We ran r2SCAN meta-GGA on trigonal lithium metathioborate (LiBS2) [P3m1] (+1% uniaxial strain along [0001]) and found that its electron band mass is 0.39 mₑ.